First-principles data

formula; space group; system; functional; remark; calculated band gap [eV]
Co4Al3Si; R3; -; DFT-PBEsol; -; 0.00
Ti5Ni7; P-3m1; (10-10) surface, 12.4 Å film; DFT-HSE06; -; 0.00
Zr2HfSiO8; I-4; -; DFT-r2SCAN; -; 4.64
HfZrS4; P2/m; -; r²SCAN+D3(BJ); -; 1.14
BSe; Fmm2; sheet, 2 layers; GW (G0W0@r²SCAN); doubtful: the result may owe much to the strain of another method's geometry; 3.72
Pt3Sb2; Ibam; -; HSE03; -; 0.00
Ta3W2Ru; P4/mmm; (110) surface plane, 4.5 Å thin film; DFT-HSE06; -; 0.00
Sr5PbTe6; P-31m; -; DFT-HSE06; -; 2.77
Nb8Pt; -; (110) slab, ~14 Å thick, outermost Nb replaced by Mo; DFT-HSE06; -; 0.00
Ti3Ir2Zn3; P-62m; (10-10) surface plane, 18.1 Å thin film; mTASK; -; 0.00
Pd2AuCu2; C2/m; -; DFT-PBEsol; -; 0.00
Lu2MoO6; I-42m; (101) surface plane, 7.7 Å thin film; DFT-PBEsol; -; 3.25
ZrIrPtZn; I-4m2; (100) surface plane, 6.1 Å thin film; DFT-r2SCAN; -; 0.00
CrZn4; -; (110) slab, ~13 Å thick ({210} of the parent cubic lattice); DFT-HSE06; -; 0.00
TaNi5; C2/m; (100) surface plane, 11.4 Å thin film; DFT-HSE06; -; 0.00
Ga3Al3SbP2As3; Cm; -; DFT-HSE06; -; 1.79
Ca2In2Bi3; C2/m; -; HSE03; -; 0.00
Cr8Rh; I4/mmm; -; DFT-PBEsol; -; 0.00
CuMnBiSe3; P21/m; (010) surface plane, 5.9 Å thin film; DFT-HSE06; not the ground state; 0.46
Th2N2Se; P-3m1; (11-20) surface plane, 4.0 Å thin film; HISS; -; 2.66
chromium monogermanide; -; (10-10) slab, around 12 Å in thickness; BEEF-vdW; -; 0.00
ScMnSi; P4/nmm; -; DFT-PBEsol; -; 0.00
Ca3Mg4Y2; P-3m1; (11-20) surface, 11.0 Å film; HISS; -; 0.00
CoMg2In2; P4/mmm; -; DFT-HSE06; -; 0.00